Calculated properties

Calculations on an unsupported nanowire of diameter 0.75 nm with its axis along [10-10], made of Al<sub>3</sub>Pt<sub>2</sub> (No. 164) (20 atoms/cell, cell formula Al<sub>12</sub>Pt<sub>8</sub>, 300 K, I ∥ wire axis) with r2SCAN (remark: not checked against measurements; partly reconstructed from the ideal cut; a lower structure may have been missed) yield a G<sub>ball</sub> (ΔE<sub>F</sub> = -0.2 eV) of 1.78 G₀, a G<sub>ball</sub> (ΔE<sub>F</sub> = -0.1 eV) of 1.81 G₀, a G<sub>ball</sub> (ΔE<sub>F</sub> = +0.1 eV) of 1.51 G₀ and a G<sub>ball</sub> (ΔE<sub>F</sub> = +0.2 eV) of 1.60 G₀.
Calculations on substitutional niobium on the molybdenum site complexed with substitutional oxygen on the sulfur site (Nb<sub>Mo</sub>–O<sub>S</sub>) in molybdenite (MoS<sub>2</sub>) (No. 194) (2H polytype, at the measured lattice, charge -1, atom: Mo with 1 O at 2.07 Å and 5 S at 2.39 to 2.41 Å, 2.1 Å from the defect) with r2SCAN yield a QTAIM atomic charge of Mo in the ground state of 1.37 e and a Δq<sub>Bader</sub>(Mo) relative to the pristine bulk of 0.11 e.
Calculations on an O atom (bonded to 3 In; 3.70 Å from the defect) at an O vacancy holding one H (charge +1; as H on metal; the missing O was bonded to 4 In; nearest metals In at 2.0 Å, In at 2.5 Å, In at 2.6 Å, In at 3.4 Å and In at 4.2 Å) in non-crystalline In–Ga–Zn oxide with [In]:[Ga]:[Zn] = 10:1:1 with LAK on r²SCAN geometries (remark: such values missed their lab check; a learned potential made the glass) yield an electric quadrupole coupling constant C_Q of the O-17 nucleus of 3.04 MHz.
With r²SCAN+rVV10//rev-vdW-DF2, we obtain for PF<sub>3</sub> adsorbate on Ni<sub>2</sub>Al<sub>3</sub>(10-11), Al-terminated (remark: the same calculation in rev-vdW-DF2 missed its lab check; an adsorbate has partly split; some starts fell apart, so it may be short-lived) an E<sub>ads</sub> (negative if bound) of -1.93 eV and a formation energy taking HF(g), PH<sub>3</sub>(g) and H<sub>2</sub>(g) as reference states of -3.32 eV.
With RPBE on rescaled r²SCAN geometries, we obtain for B trapped at a vacancy of Ti in Ti5Si3 (P63/mcm) (the lowest of the inequivalent Ti sites, B next to 1 Si and 8 Ti, one Si atom moved from its own site to a site of Ti, including the vacancy's formation, B taken from B2H6 with release of H2, removed Ti referred to the pure element) (remark: not checked against measurements; a site further from the vacancy may bind it more) a solution energy without ZPE correction of 2.78 eV and a solution energy E<sub>sol</sub> with r²SCAN ZPE of 2.43 eV.
With r2SCAN, we obtain for an O atom (bonded to 3 Ga; 3.65 Å from the defect) at an O vacancy holding two H (charge +2; as one H on metal and a hydroxyl; the missing O was bonded to 3 Ga; nearest metals Ga at 1.6 Å, Ga at 2.6 Å, Ga at 3.0 Å, Ga at 3.3 Å and Ga at 3.3 Å) in non-crystalline Ga-Zn oxide of metal composition Ga:Zn = 5:1 (remark: not checked against measurements; a learned potential made the glass; without the cell's charged background, about 0.2 eV higher per unit of positive charge; with the core hole its sign may differ) an initial-state oxygen 1s core-electron binding energy minus its mean value in the film without defects of -0.09 eV and an initial-state oxygen 1s core-electron binding energy minus that of the same atom without the defect of 0.00 eV.
Calculations on an F atom (bonded to C; one of 2 alike) of intact adsorbed CF3 on clean TiN(100) slab (coverage 0.86 × 10¹⁴ cm⁻²) with r²SCAN ΔSCF on r²SCAN+rVV10 geometries (remark: its lab check passed, but had no case like this; the hole is probably overscreened in this small cell) yield a F 1s binding energy (referenced to the Fermi level, calibrated to one measured line) of 687.51 eV.
Calculations on an O atom (bonded to 1 In, 1 Ga and 2 Zn; to 1 In, 1 Ga and 1 Zn without the defect; 3.24 Å from the defect) at an O vacancy with one H 2.1 Å away (charge -1; as H on metal; the missing O was bonded to 1 Ga and 2 Zn; the metals nearest to the vacant site are Zn at 1.4 Å, Ga at 1.6 Å, Zn at 2.8 Å, Zn at 3.4 Å and Zn at 3.6 Å) in a-InGaZnO<sub>4</sub> with LAK on r²SCAN geometries (remark: such values missed their lab check; a learned potential made the glass; metals trap two of the electrons, and in HSE06 such forms are almost never as stable as charge +1) yield an electric quadrupole coupling constant C_Q of the O-17 nucleus of -2.36 MHz.